Simulation summary

BeScAlTiO6 (space group P21/c) by r²SCAN → shear modulus of elasticity 108 GPa, elastic modulus (E) 275 GPa
BH<sub>6</sub>P (space group R3) by the Bethe-Salpeter equation (on r2SCAN's bands) → S<sub>1</sub> exciton binding energy (BSE) 1.421 eV, first bright exciton energy above S<sub>1</sub> 0.000 meV, energy difference ΔE between the first non-dark singlet state and the lowest singlet state 0.000 meV, total oscillator strength f<sub>tot</sub> of the first bright exciton 1.38 per nm³, f<sub>osc</sub> (first bright exciton, optimal polarization) 4.1 per nm³, singlet–triplet exchange splitting of the lowest exciton 576.7 meV
Bi<sub>4</sub>SiTe<sub>7</sub> (space group P-3m1) by r2SCAN+rVV10 → volume 33 Å³ per atom
FFeO (space group Pmn2<sub>1</sub>) by Meep, on r2SCAN with the gap of HSE06 → extinction ratio of the wire grid at 193 nm 25.0 dB, TM transmittance of the wire-grid polarizer at 193 nm 28 %